Computed values

* Sb atom occupying the B lattice site of a freestanding h-BN single layer: r2SCAN+rVV10 preferred charge state when the Fermi level lies at the middle of the band gap 0.00 e
* β-Si3N4 (0001) with surface densities of 6.0 nm⁻² for OH and 6.0 nm⁻² for NH, Hf atom (bonded to 4 Cl, and to O of the surface) of intact adsorbed HfCl4, coverage 0.67 per nm²: HSE06 ΔSCF on r2SCAN+rVV10 geometries (remark: not checked against measurements; the surface is metastable, as it has a lower form; a bond of the surface opens; less sure for a transition metal in a compound) shift in Hf 4f7/2 core ionisation energy relative to hafnium attached to 4 Cl in HfCl4 gas -1.38 eV
* gas-phase reaction CH3CH(CH3)NCCH2 → CH3CHCH3 + CH2CN: optB88-vdW//PBE0-D3(BJ) (remark: not checked against measurements) reaction enthalpy at 298 K 221.7 kJ/mol
* N2H4* → 2 NH2* on Cp-precovered Mo(110) (2.3 Cp/nm²), 1.75 nm² cell: rev-vdW-DF2 (remark: not checked against measurements) ΔE_rxn (species adsorbed separately) -2.84 eV
* interstitial cobalt within the layer of free-standing single-layer 2H-WS2: HSE06 (remark: a further charge may be stable) most positive stable charge state 1 e, minimum stable charge state 0.00 e
* hexagonal Ti5Si3 (space group P6_3/mcm), vacancy-assisted Ta migration, on Ti's site, paired with a vacancy of Ti: optB86b-vdW on r2SCAN geometries (remark: the same calculation in r2SCAN missed its lab check) E_a for diffusion at constant c_v 3.02 eV
* third transition state in the aqueous cleavage of the Si-Si bond of SiH2(OH)-Si(GeH3)3 (a cluster model of SiGe) by HF, 3 further explicit waters, etchant at 1 mol/L, associative path; at this point: 2 H transfers: B3LYP-D4/C-PCM distance between the central Si and the leaving Si 4.011 Å, unsigned wavenumber of the imaginary mode 841 cm-1
* zinc-blende BP, As substituting for B: HSE06 (remark: a further charge may be stable) highest stable charge state 2 e, lowest thermodynamically stable charge state 0.00 e
* InGaZnO4 (amorphous, 6.9 surface OH per nm²), surface In atom (bonded to 4 O, and to F of the adsorbate; 1.4 Å below the adsorbate-free surface's top heavy atom) beside intact adsorbed SiF4, coverage 0.86 per nm²: HSE06 ΔSCF on r2SCAN+rVV10 geometries (remark: its lab check passed, but had no case like this; one small patch, and a learned potential made the glass; the surface is metastable, as it has a lower form; a bond of the surface opens) In 3d5/2 binding energy shift relative to the substrate peak 1.17 eV
* La substituting for Al in a stack of amorphous Al2O3 sandwiched between TiN(001) electrodes, with 5.2 nm⁻² of excess O, 3.6 Å from the electrode's outer plane at interface 1, in the amorphous Al2O3, at a site bonded to 1 N + 5 O, 8.6×10¹³ per cm²: r2SCAN (remark: one site in one model; the defect moves or rebonds away from this site; includes a wider rearrangement of the stack; not checked against measurements) formation energy at the electrode's Fermi level (against double hcp La and fcc Al) -2.37 eV
* gas-phase electron-impact dissociative ionization ZnHF + e⁻ → H⁺ + ZnF + 2e⁻: CCSD(T)//ωB97X-D3(BJ) (remark: not checked against measurements) thermodynamic threshold energy at 0 K 17.08 eV
* Y-doped zinc-blende Al0.83Sc0.17N (2.08% of cations replaced), stress-free, one quasi-random Al39Sc8YN48 cell: LDA (remark: not checked against measurements) cell length a 4.437 Å
* an extra Zn atom in amorphous Si4O5N2, charge 0, mean over cells' lowest sites: r2SCAN (remark: not checked against measurements; a learned potential made the glass) insertion energy relative to bulk Zn 0.59 eV, E_sol vs. isolated Zn atom -0.89 eV
* hexagonal La2O3 (space group P-3m1), Mn on La's site, net spin 1 μB at charge +3 and 2 μB at charge +2: HISS (remark: the spin is unsure; may be a broken-symmetry spin state; such values missed their lab check) emission FWHM at 0 K for electron capture in charge state +3 0.48 eV
* AlH3Cl on Al/Co-terminated CoAl(110): RPBE//rev-vdW-DF2 (remark: the same calculation in rev-vdW-DF2 missed its lab check) formation energy (reference species: Al(s), HCl(g), H2(g)) -2.83 eV
* clean (100) surface of TiN, reaction [C6H5S]* + Ru(tmm)(CO)3 → [C6H5S]Ru(tmm)(CO)2* + CO (Ru(tmm)(CO)3 = tricarbonyl(trimethylenemethane)ruthenium) at a full inhibitor layer of benzenethiol (bound by PhSH → C6H5S* + ½ H2; 2.8 per nm²), 1.78 nm² cell: r2SCAN+rVV10 (remark: not checked against measurements; a higher saddle may lie on the way; a spectator ligand has slipped on or left its metal; an unconfirmed saddle; its electronic state is in doubt) activation energy E_a referenced to the adsorbed state 1.51 eV